DFT results

| Formula | System | Method | Remark | Common logarithm of the rate in s⁻¹ per empty site for crossing the barrier from the gas at 1 Torr and 25 °C | Common logarithm of the rate in s⁻¹ per empty site for crossing the barrier from the gas at 1 Torr and 250 °C | Common logarithm of the rate in s⁻¹ per empty site for crossing the barrier from the gas at 1 Torr and 600 °C | log10 of the rate constant in s⁻¹ for reaction from the adsorbed state at 25 °C |
|---|---|---|---|---|---|---|---|
| hydrogen-terminated silicon (110) with one Si-H bond per top-layer atom | etch step (*Si)(*SiH)2SiH + HF(g) → (*SiH)2SiHF + *SiH (HF breaking the Si-Si back bond), 1.25 nm² surface cell | transition-state theory on r2SCAN+rVV10 | this method missed its lab check on barriers | -24.7 | -12.6 | -6.2 | -18.4 |